With LDA on r2SCAN+rVV10 geometries, we obtain for a free-standing (112) film of 8 cation layers cut from tetragonal (P42/nmc) HfO2 (indexed on a 3.6 × 3.6 × 5.2 Å cell, with 1 HCl taken up on each face per 36 Å² cell) (remark: not checked against measurements; it may have no barrier to the lower form; sensitive to the arrangement of H; only metastable) a magnitude of the difference between its faces' vacuum levels of 0.01 eV.
With r2SCAN+rVV10, we obtain for a nonpolar o-phase (Pbcn) ZrO2 (001) film with 6 layers of metal ions and vacuum on both sides (Miller indices referred to a 5.0 × 5.6 × 5.2 Å cell, 2 H2O adsorbed per 28 Å² surface cell on each side) (remark: not checked against measurements; the Pbcn crystal isn't quite a minimum; it may have no barrier to the lower form; sensitive to the arrangement of H; only metastable) a magnitude of the difference between its faces' vacuum levels of 0.00 eV.
With r2SCAN on r2SCAN+rVV10 geometries, we obtain for a slab model of the monoclinic Hf0.5Zr0.5O2 (111) surface (P21/c, free-standing, 5 cation layers) (alternating Hf/Zr layers, coverage of 3 H2O per 49 Å² surface cell on each side) (remark: not checked against measurements; sensitive to the arrangement of H) a magnitude of the difference between its faces' vacuum levels of 0.04 eV.